Computed values

Se-doped monoclinic Hf0.5Zr0.5O2 (P21/c) with Se on 1.56% of anion sites, stress-free, one quasi-random Hf16Zr16O63Se cell by r²SCAN+rVV10 -> mean Born dynamical charge of Hf 5.17 e, mean Born dynamical charge of Zr 5.29 e, mean Born dynamical charge of O -2.63 e, mean Born dynamical charge of Se -1.71 e